First-principles data

zinc-blende Si0.5Ge0.5, F-P pair (F_i–P_Si), ordered alloy, lowest-energy configuration for each charge state
functional: DD-r2SCAN
remark: not checked against measurements
Ω_rel at q = 0: 4.8 Å3
lower bound over defect orientations of the formation energy change per unit tensile biaxial strain in the (001) plane, defect charge 0: -35 meV/%
biaxial strain coefficient of the defect formation energy ((001) plane, tensile positive), highest value over all orientations, charge state 0: -33 meV/%
strain derivative of the defect formation energy for uniaxial stress along [110] (tensile strain positive), charge state 0, minimum over defect orientations: -29 meV/%
maximum ∂E_form/∂ε over orientations, uniaxial tension along [110] with lateral relaxation, charge state 0: -5 meV/%

Si2N2O (disilicon dinitride oxide) [Cmc21, #36], N on the O site (N_O), global-minimum configuration found for each charge state
functional: r2SCAN
remark: not checked against measurements
ΔV_rel (q = -1, EF = EV): 4.9 Å3
relaxation volume (charge state -1, electron reservoir at the CBM): -5.7 Å3
slope of defect formation energy vs. (001) biaxial tensile strain, charge state -1, Fermi level at VBM: -107 meV/%
strain sensitivity of the charged-state formation energy at the VBM, q = -1, uniaxial tensile stress along [100], signed per unit tensile strain: -92 meV/%

α-quartz SiO2 [P3221], C on Si's site next to F on O's site, in its lowest form at each charge
functional: r2SCAN
remark: depends on the cell's size; not checked against measurements
ΔV_rel (q = -1, EF = EV): -28.7 Å3
relaxation volume (charge state -1, electron reservoir at the CBM): -43.6 Å3
slope of defect formation energy vs. (001) biaxial tensile strain, charge state -1, Fermi level at VBM: 112 meV/%
dE_f/dε for uniaxial stress ∥ [100] (ε > 0 in tension, q = -1, EF = E_VBM, min. over orientations): -15 meV/%
max. dE_f/dε over orientations (uniaxial stress ∥ [100], tensile ε > 0, q = -1, EF = E_VBM): 101 meV/%

monoclinic zirconia [P21/c, #14], Bi incorporated on the Zr sublattice (Bi_Zr), global-minimum configuration found for each charge state
functional: HSE06
remark: not checked against measurements
ΔV_rel (q = -1, EF = EV): 11.3 Å3
relaxation volume (charge state -1, electron reservoir at the CBM): 11.8 Å3
slope of defect formation energy vs. (001) biaxial tensile strain, charge state -1, Fermi level at VBM: -220 meV/%
strain sensitivity of the charged-state formation energy at the VBM, q = -1, uniaxial tensile stress along [100], signed per unit tensile strain: -94 meV/%

ordered Hf0.5Zr0.5O2 [Pc, #7], H-Al pair (H_i–Al_Hf), ordered alloy, lowest-energy configuration for each charge state
functional: r2SCAN
remark: not checked against measurements
ΔV_rel (q = -2, EF = EV): 1.8 Å3
relaxation volume (charge state -2, electron reservoir at the CBM): -2.3 Å3
slope of defect formation energy vs. (001) biaxial tensile strain, charge state -2, Fermi level at VBM: 31 meV/%
strain sensitivity of the charged-state formation energy at the VBM, q = -2, uniaxial tensile stress along [100], signed per unit tensile strain: 9 meV/%

beta-gallium oxide, Nb incorporated on the Ga sublattice (Nb_Ga), global-minimum configuration found for each charge state
functional: HSE06
remark: not checked against measurements
ΔV_rel (q = +2, EF = EV): 5.8 Å3
relaxation volume (charge state +2, electron reservoir at the CBM): 20.6 Å3
slope of defect formation energy vs. (001) biaxial tensile strain, charge state +2, Fermi level at VBM: -78 meV/%
strain sensitivity of the charged-state formation energy at the VBM, q = +2, uniaxial tensile stress along [100], signed per unit tensile strain: 5 meV/%

CsCl-type nickel monoaluminide, Mn incorporated on the Al sublattice (Mn_Al)
functional: PBEsol
remark: not checked against measurements
Ω_rel: -0.2 Å3
m_loc (solute): 3.2 μ_B
defect-induced change in total magnetic moment: 4.0 μ_B
dE_f/dε for biaxial strain in the (001) plane, tension positive: 1 meV/%
strain derivative of the defect formation energy under uniaxial tension along [100]: 0 meV/%

alpha-quartz germanium dioxide, Hf incorporated on the Ge sublattice (Hf_Ge), global-minimum configuration found for each charge state
functional: HSE06
remark: not checked against measurements
Ω_rel at q = 0: 20.1 Å3
slope of the defect formation energy versus biaxial strain in the (001) plane (tensile positive) for charge state 0: -70 meV/%
strain derivative of the defect formation energy for uniaxial stress along [100] (tensile strain positive), charge state 0, minimum over defect orientations: -43 meV/%
maximum ∂E_form/∂ε over orientations, uniaxial tension along [100] with lateral relaxation, charge state 0: 7 meV/%

HfO2 [Pca21], C on O's site, in its lowest form at each charge
functional: DD-r2SCAN
remark: not checked against measurements
ΔV_rel (q = -1, EF = EV): 5.3 Å3
relaxation volume (charge state -1, electron reservoir at the CBM): 3.5 Å3

zinc-blende gallium arsenide, interstitial Mg atom (Mg_i), lowest-energy structure on the migration pathway
functional: PBEsol
remark: a rival form or path lies close; the same calculation in r2SCAN missed its lab check
ΔV_rel (q = +2, EF = EV): 21.8 Å3
relaxation volume (charge state +2, electron reservoir at the CBM): 56.1 Å3

CoSi (cobalt monosilicide) [P213, #198], off-center Cl on the Co site
functional: r2SCAN
Ω_rel (supercell size: 216 sites): 11.9 Å3
separation between the defect atom and its nearest Co neighbour: 2.16 Å
off-center displacement of the Cl defect atom: 0.73 Å
net atomic charge of the Cl defect atom from Bader analysis: -1.00 e

Cu2O [Pn-3m], Cl on O's site next to interstitial H, in its lowest form at each charge
functional: r2SCAN
remark: not checked against measurements
Ω_rel at q = 0: 5.1 Å3
lower bound over defect orientations of the formation energy change per unit tensile biaxial strain in the (001) plane, defect charge 0: -24 meV/%
biaxial strain coefficient of the defect formation energy ((001) plane, tensile positive), highest value over all orientations, charge state 0: 3 meV/%
strain derivative of the defect formation energy for uniaxial stress along [110] (tensile strain positive), charge state 0, minimum over defect orientations: -45 meV/%
maximum ∂E_form/∂ε over orientations, uniaxial tension along [110] with lateral relaxation, charge state 0: 41 meV/%

Ru2Si [Pnma, #62], Si on the Ru site (Si_Ru), Ru site, Wyckoff 4c, nearest neighbor Si, dNN = 2.45 Å
functional: r2SCAN
Ω_rel (supercell size: 192 sites): -0.3 Å3
separation between the defect atom and its nearest Ru neighbour: 2.50 Å
off-center displacement of the Si defect atom: 0.23 Å
net atomic charge of the Si defect atom from Bader analysis: 0.50 e

CuAl2 (copper dialuminide) [I4/mcm, #140], Al interstitial (Al_i), most favourable hollow-site position identified, excluding dumbbell configurations
functional: r2SCAN
Ω_rel (supercell size: 96 sites): 25.7 Å3

diamond-cubic germanium [Fd-3m, #227], F-C pair (F_i–C_Ge), global-minimum configuration found for each charge state
functional: HSE06
ΔV_rel (q = +1, EF = EV): -10.4 Å3
relaxation volume (charge state +1, electron reservoir at the CBM): -2.2 Å3
biaxial strain coefficient of the defect formation energy ((001) plane, tensile positive), lowest value over all orientations, charge state +1, Fermi energy at the valence-band edge: 40 meV/%
upper bound over defect orientations of the formation energy change per unit tensile biaxial strain in the (001) plane, charge +1, Fermi level at VBM: 72 meV/%
dE_f/dε for uniaxial stress ∥ [110] (ε > 0 in tension, q = +1, EF = E_VBM, min. over orientations): -23 meV/%
max. dE_f/dε over orientations (uniaxial stress ∥ [110], tensile ε > 0, q = +1, EF = E_VBM): 70 meV/%

beta-silicon nitride, H-C pair (H_i–C_Si), global-minimum configuration found for each charge state
functional: DD-r2SCAN
remark: not checked against measurements
ΔV_rel (q = -1, EF = EV): -3.0 Å3
relaxation volume (charge state -1, electron reservoir at the CBM): -5.3 Å3
slope of defect formation energy vs. (001) biaxial tensile strain, charge state -1, Fermi level at VBM: -65 meV/%
dE_f/dε for uniaxial stress ∥ [100] (ε > 0 in tension, q = -1, EF = E_VBM, min. over orientations): -81 meV/%
max. dE_f/dε over orientations (uniaxial stress ∥ [100], tensile ε > 0, q = -1, EF = E_VBM): 42 meV/%